Within r2SCAN+rVV10, a 180° ferroelectric domain wall lying in the (31-40) plane of wurtzite ZnO (kinked IDB*, kink spacing 3½ cells, migrating by kink motion) (remark: this method missed its lab check) is found to have an expansion normal to the domain wall of 7 pm. the reaction cyclo[CCCHCHCHCH]* → CHCHCHCHCC* on Mo/N-terminated β-Mo2N(001) was studied in optB88-vdW//rev-vdW-DF2 (remark: not checked against measurements), where its Δ_rE for separately adsorbed species equals 0.45 eV.